DFT results

Task: estimate the PBEsol ΔSCF on r2SCAN+rVV10 geometries result for an N atom (in a molecule with no bond to the surface; bonded to 2 C and Zr; accepting an H bond from N; one of 3 alike) of intact adsorbed ZrCp(NMe2)3 on β-Si<sub>3</sub>N<sub>4</sub>(0001) surface with 6.0 NH<sub>2</sub> and 6.0 NH groups per nm² (coverage 0.67 per nm²) (remark: not checked against measurements).
Answer: N 1s chemical shift relative to N bonded to 2 C and Zr in gaseous cyclopentadienyltris(dimethylamido)zirconium, averaged over 3 such atoms -0.59 eV

Task: estimate the RPBE on rescaled r2SCAN geometries result for B at an interstitial site in Ta<sub>2</sub>N (No. 162) (B takes a site of N and pushes that atom out, under 1 bar each of B2H6 and H2, if no compound forms) (remark: not checked against measurements; the lowest interstitial has a host atom off its site, which may take a high barrier to reach; in the undisturbed crystal it would dissolve less, bind to vacancies more strongly and perhaps move faster; beyond the dilute limit, so only a formal value).
Answer: log₁₀ solubility of B (B/host atomic ratio) at 100 °C 3.1, log₁₀ solubility of B (B/host atomic ratio) at 400 °C 4.0 and log₁₀ solubility of B (B/host atomic ratio) at 800 °C 4.6

Task: estimate the RPBE//r2SCAN+rVV10 result for a neutral B atom on In's site in clean InP(001)-(2×4) with surface heterodimers (2.77 nm² cell) (remark: r2SCAN+rVV10 missed its lab check).
Answer: segregation energy, 6th atomic layer → first (top) atomic layer (negative = favourable) 0.42 eV, segregation energy from the sixth atomic layer to the second atomic layer (a fourfold site next to two cations) (negative if favourable) -0.01 eV, segregation energy from the sixth atomic layer to the second atomic layer (a threefold site next to one cation) (negative if favourable) -0.19 eV and ΔE(6→4), negative when favorable -0.30 eV

Task: estimate the LAK on r2SCAN geometries result for an O atom (bonded to 4 Zn; 3.75 Å from the defect) at interstitial H (charge -1; as a hydroxyl; nearest metals Zn at 2.4 Å, In at 2.8 Å, In at 2.9 Å, In at 3.0 Å and In at 3.1 Å) in amorphous oxide of In and Zn in the atomic ratio 2:1 (remark: such values missed their lab check; a learned potential made the glass; metals trap two of the electrons, and in HSE06 such forms are almost never as stable as charge +1; the sign means little, as η is near 1).
Answer: oxygen-17 quadrupolar coupling C_Q 1.41 MHz